Zr6ZnSn (Pm-3); DFT (r2SCAN); bulk resistivity at room temperature 70 micro-ohm cm
Hf2Pt2Se7Te (P3m1), P = 4 GPa; r2SCAN+rVV10; V/N 22 Å^3/atom
ordered Cs0.5K0.5H (R3m); DFT (r2SCAN) (remark: without LO-TO splitting); maximum zone-center phonon frequency (no LO-TO splitting) 759 cm-1
PdP2O6 (Pmna), +3% uniaxial strain along [100]; r2SCANh; calculated minimum direct energy gap 3.224 eV